According to r2SCAN on HSE06 geometries, an aluminum–oxygen divacancy in theta-Al2O3 (C2/m) (defect charge -2, electron spin 1/2, Al site with 4 bonds to O averaging 1.77 Å plus O site with 3 bonds to Al averaging 1.83 Å, symmetry close to Cs) has a total spin population on the Al atoms of 0.65 electrons and a total spin population on the O atoms of 0.35 electrons.
According to PBEsol on HSE06 geometries, Al on Si's site next to interstitial O in β-Si3N4 (P63/m) (charge 0, spin 1/2, about C1 symmetry) has a total spin population on the Al atoms of 0.00 electrons, a total spin population on the N atoms of 0.60 electrons, a total spin population on the O atoms of 0.37 electrons and a total spin population on the Si atoms of 0.03 electrons.
According to PBEsol on HSE06 geometries, an aluminum–nitrogen divacancy in AlN (Q = -1, S = 1/2, point group ~Cs) has a total spin population on the Al atoms of 0.70 electrons and a total spin population on the N atoms of 0.30 electrons.
At the HSE06 level, Al substituting for Ga paired with N substituting for O in InGaZnO4 (P2/m) (Ga/Zn order: rows, net charge: +2, spin: 1/2, site: O, neighbors: 2 Ga + 2 Zn (avg. 1.99 Å), symmetry: ~Cs) shows a total spin population on the Al atoms of 0.00 electrons, a total spin population on the Ga atoms of 0.00 electrons, a total spin population on the In atoms of 0.00 electrons, a total spin population on the N atoms of 0.52 electrons, a total spin population on the O atoms of 0.41 electrons and a total spin population on the Zn atoms of 0.07 electrons.
At the PBEsol on HSE06 geometries level, a substitutional Al dopant paired with a substitutional Al dopant in Si (spin-1/2 defect with charge -1 in a roughly D3d configuration) shows a total spin population on the Al atoms of 0.46 electrons and a total spin population on the Si atoms of 0.54 electrons.
At the r2SCAN on HSE06 geometries level, Al on Ga's site next to interstitial N in wurtzite GaN (P63mc) (charge +2, spin 1/2, about C1 symmetry) shows a total spin population on the Al atoms of 0.01 electrons, a total spin population on the Ga atoms of 0.08 electrons and a total spin population on the N atoms of 0.91 electrons.